Calculated properties

According to RPBE, rhombohedral Hf-W-Ga compound Hf3W3Ga2 in No. 155 (+1% biaxial strain in the (0001) plane) has an average DOS within approximately ±0.2 eV of the Fermi level of 1.005 states/eV per atom.